HSE06 predicts that orthorhombic MgGa2SnN4 (space group Pmn21) has a calculated minimum vertical gap between the valence and conduction bands of 2.57 eV and a calculated fundamental gap including spin–orbit effects of 2.57 eV.
r2SCAN predicts that the (100) surface plane of orthorhombic Ti2Te (space group Pnma) has a work function φ of 3.96 eV.
r2SCAN gives a H_i center in orthorhombic Mg2Ag3Ga (space group Cmmm) an Eb of one added H atom of -0.54 eV, a relaxation volume of one H interstitial of 4.1 Å^3 and a M_tot(host cell + one H atom) − M_tot(host cell) of 0.00 μB.
r2SCAN predicts that hexagonal Sc6GaSi2 (space group P-62m) has a shear modulus of elasticity of 54 GPa and an elastic modulus (E) of 133 GPa.